Q: What does rMS-RPBEl give for TiPt2Al (P4/mmm)?
A: The average volume per atom is 15 Å³ per atom.

Task: estimate the HSE06 result for CHf2In2 (R-3m, no. 166) (under biaxial strain of -1.5% in the (0001) plane).
Answer: average volume per atom 19 Å³ per atom

Task: estimate the r2SCAN result for InPt2 (P63/mmc, no. 194) (external pressure of 10 GPa).
Answer: unit-cell parameter a 4.484 Å, cell length c 5.561 Å, crystallographic density D_x 17.32 g/cm3, mean NN distance 2.653 Å, min. In–1NN distance 2.589 Å and longest In bond length in the first coordination shell 2.938 Å

Task: estimate the HSE06 result for CsKInBi (R3m) (at 2 GPa).
Answer: average volume per atom 39 Å³ per atom

Q: What does PET-MAD-S 1.6 (machine-learned potential) give for Ta2W8Zr (C2/m, no. 12)?
A: The shear modulus (VRH average) is 93.40 GPa, the E_Hill is 242.3 GPa, the polycrystalline Poisson's ratio ν (Hill average) is 0.297, the longitudinal sound speed in the polycrystalline material is 4.317 km s⁻¹, the isotropic aggregate V_S is 2.319 km s⁻¹ and the θ_D from elastic constants is 301.5 K.

Task: estimate the GW (G0W0@PBEsol) result for BaLaNS (Pca21, no. 29).
Answer: theoretical minimum direct energy gap 1.800 eV

Task: estimate the RPA@r2SCAN result for zinc-blende CdSe (F-43m).
Answer: relative energy E_rel vs. the NiAs-type polymorph -115.9 meV atom⁻¹

Q: What does HSE06 give for CoCuNb (P63/mmc, no. 194)?
A: The ΔE_f is 0.2 eV atom⁻¹.